DFT results

| Formula | System | Functional | Remark | Defect transition level (+1/-1) above E$_V$ of Si$_{0.75}$Ge$_{0.25}$ [eV] | Distance below the Si$_{0.75}$Ge$_{0.25}$ CBM of the Fermi level at which charge states +1 and -1 have equal formation energy [eV] | (+1/-1) charge transition level above the a-SiO$_2$ VBM [eV] | Trap depth below the conduction band of amorphous SiO$_2$, +1/-1 transition [eV] |
|---|---|---|---|---|---|---|---|
| interstitial H near the interface of nitrided SiO2 on Si0.75Ge0.25(110) strained to Si | 5.1 Å into the amorphous SiO2 from interface 2, bonded to 1 O at charge +1, bonded to 1 Si at charge -1 | HSE06 | one site in one model; its depth differs with its charge; this method missed its lab check | 0.51 | 0.38 | 4.35 | 3.12 |